Simulation summary

With GGA-PBEsol, we obtain for wurtzite GaSb [No. 186] a volume of 28.5 Å³/atom.
With DFT-LDA, we obtain for orthorhombic Rb2PdClF2Br [No. 38] a volume of 22.5 Å³/atom.
Calculations on orthorhombic ordered ZnS0.4Te0.6 [No. 44] with optB88-vdW yield a hole eff. mass (directional harmonic avg.) of 0.366 m₀.
With GGA-PBEsol, we obtain for tetragonal Ti5Pd3 [No. 123] a bulk modulus of 159 GPa.
Calculations on monoclinic SrIn2O4 [No. 4] with MACE-MPA-0 (machine-learned potential) yield a ΔE_f of -2.00 eV atom⁻¹.
Calculations on rhombohedral Mg3Rh3In [No. 166] with r²SCAN yield a phonon contribution to the basal-plane electrical resistivity at 300 K of 9.718 uOhm cm, a phonon-limited resistivity along the c axis at 300 K of 11.24 uOhm cm, an e-ph coupling constant of 0.157 and an electronic MFP λ_e (T = 300 K) of 19.52 nm.
With HSE12, we obtain for orthorhombic PtGe2 [No. 58] (+1.2% uniaxial strain along [001]) a calculated E_gap of 0.00 eV. When unstrained PtGe2 (Pnnm) is measured, the band gap is 0 eV (metallic, no gap).
With TPSS, we obtain for tetragonal InGe [No. 123] a volume of 22.4 Å³/atom.
With GGA-PBEsol, we obtain for filled β-cristobalite-type CsTaN2 [No. 227] (remark: without LO-TO splitting) a highest-frequency Γ mode without LO–TO splitting of 1116 cm⁻¹.
With GGA-PBEsol, we obtain for CaMg5Sb4 [P-3m1] (remark: doubtful) a mean electronic dielectric constant ε_∞ of 12.33, a lattice thermal conductivity (κ_xx + κ_yy + κ_zz)/3 at 300 K of 1.914 W/mK, a lattice thermal conductivity perpendicular to the c axis at 300 K of 1.804 W/mK, a κ_ph ∥ c at 300 K of 2.134 W/mK, an average κ_L at 300 K (isotopically pure) of 1.928 W/mK and a directionally averaged long-wavelength refractive index of 3.512.
Calculations on rhombohedral TaTiCN [No. 160] with r²SCAN+rVV10 yield a volume of 10.3 Å³/atom.
Calculations on Ti4N4At3Br [Fmm2] with HSE06+D3(BJ) yield a ΔE_f of -1.40 eV atom⁻¹.
With GGA-PBEsol, we obtain for tetragonal Ru2AlP [No. 123] an electrical resistivity at 300 K of 6.0 uOhm cm.
Calculations on V4NiPd [P2/m] with optB88-vdW yield a DOS within ~0.4 eV of E_F of 1.056 states/eV per atom.
Calculations on orthorhombic ordered EuSe0.5Te0.5 [No. 59] with PET-OMat-S (machine-learned potential) yield a G_H of 26.10 GPa, a VRH Young's modulus of 63.81 GPa, a ν_VRH of 0.223, a longitudinal acoustic velocity (polycrystalline average) of 3.322 km/s, a S-wave velocity of the polycrystalline material of 1.985 km/s and a Debye temperature from elastic constants of 206.0 K.
With r²SCAN, we obtain for CsAgMgTe2 [I-4m2] an a of 4.608 Å, a length of lattice vector c of 16.00 Å, a density of 5.087 g/cm3, an average nearest-neighbor distance ⟨d_NN⟩ of 3.088 Å, a shortest center-to-vertex distance in the Te coordination polyhedron of 2.862 Å and a largest Te–ligand distance in the first coordination shell of 2.862 Å.